{"compound": "zinc-blende CdO", "system": "(110) surface plane, 5.5 Å film", "experiment": "CdO (Fm-3m): mean surface energy = 0.5 J/m² (rough surface enthalpy from heat of dissolution of powder, heat of solution calorimetry)", "method": "r²SCAN+D4", "remark": "doubtful: it includes the strain energy of another functional's geometry", "γ_surf [J m⁻²]": 1.01}
{"compound": "O5Ta2", "space_group": "Cmmm, orthorhombic", "system": "(010) surface plane, 13.0 Å film", "method": "GGA-PBEsol", "nearest-neighbor distance averaged over all atoms [Å]": 1.927, "distance between the top and bottom atomic planes of the slab [Å]": 10.99, "closest atom–atom distance [Å]": 1.876}